ScMoGe (P-62m) by r²SCAN (remark: the magnetic order is undecided) => magnetic moment 0.26 μ_B/atom
rhombohedral Hg7N3Ti6 (R-3m) by r²SCAN => magnetic moment 0.00 μ_B/atom
monoclinic bismuth dioxide (C2/c) by r²SCAN+rVV10 => magnetic moment 0.00 μ_B/atom
tetragonal O4Sn2Ti (P42/mbc) by r²SCAN+U => magnetic moment 0.00 μ_B/atom
HgPt4Te3 (R-3m) by r²SCAN => magnetic moment 0.00 μ_B/atom
Ba3H (P6322) by r²SCAN => magnetic moment 0.25 μ_B/atom
rock-salt silver fluoride (Fm-3m) by r²SCAN => magnetic moment 0.00 μ_B/atom
Bi2Sb2Te7 (R-3m) by r²SCAN+D4 => magnetic moment 0.00 μ_B/atom
monoclinic GeIn18S35Sb6 (Pm) by HSEsol (remark: the magnetic order is undecided) => magnetic moment 0.03 μ_B/atom
tetragonal Cs2F2O11Sr3Ti4 (I4/mmm) by r²SCAN+rVV10 => magnetic moment 0.00 μ_B/atom
tetragonal Ni6PbPt24Tl (P4/mmm) by r²SCAN (remark: the magnetic order is undecided) => magnetic moment 0.35 μ_B/atom
rhombohedral SiTe2Th2 (R-3m) by r²SCAN+rVV10 => magnetic moment 0.00 μ_B/atom
scheelite-type rubidium perrhenate by r²SCAN => magnetic moment 0.00 μ_B/atom
triclinic AsO24Sn7Sr8 (P1) by r²SCANh => magnetic moment 0.00 μ_B/atom
trirutile nickel tantalate by r²SCAN+U => magnetic moment 0.00 μ_B/atom
tetragonal GaInS4Zn (I-4) by r²SCAN+rVV10 => magnetic moment 0.00 μ_B/atom
orthorhombic strontium metatantalate (Pbcn) by HSE => magnetic moment 0.00 μ_B/atom
trigonal Be2C2Ta (P-3m1) by r²SCAN => magnetic moment 0.00 μ_B/atom
trigonal Be2N4SrW (P31c) by r²SCAN => magnetic moment 0.00 μ_B/atom
Pt11Ge6 (Amm2) by GGA-PBEsol => magnetic moment 0.00 μ_B/atom
monoclinic C3O3Sc2Zr3 (P21/m) by r²SCAN => magnetic moment 0.00 μ_B/atom
KGaTi3O8 (P2/m) by r²SCAN => magnetic moment 0.00 μ_B/atom
orthorhombic MgO6PdTe (Pnc2) by r²SCAN => magnetic moment 0.00 μ_B/atom
trigonal Au8Hf (P-31m) by revTPSS => magnetic moment 0.00 μ_B/atom